Compound, Case, Method, Remark, Result
formation of CH* and adsorbed atomic carbon from CHC* on molybdenum (110) precovered with O at an areal density of 6.2 at./nm², 1.12 nm² surface supercell, RPBE//rev-vdW-DF2, "not checked against measurements; the layer rearranges into a higher form than its reference, and a lower one may exist", reaction energy for separately adsorbed reactants and products -0.20 eV
bare Ru(0001), "reaction Ru(dmbd)(CO)3 → C9H9O3Ru* + H* (by C-H scission; Ru(dmbd)(CO)3 = tricarbonyl(2,3-dimethylbutadiene)ruthenium) at a full inhibitor layer of acetylacetone (enol) (bound by Hacac → C5H7O2* + ½ H2; 2.5 per nm²), 1.57 nm² cell", optB88-vdW//r²SCAN+rVV10, "not checked against measurements; a product has no bond to the surface, and might desorb", energy change of reaction from isolated reactants to adsorbed products 0.28 eV